Calculations on Co2 Fe1 Te4 (space group C2/m) with DFT-PBE yield a net magnetization of 0.20 Bohr magnetons per atom.

Calculations on BiMn2SbO6 (space group R3) with DFT-PBE yield a formation energy of -1.43 eV per atom.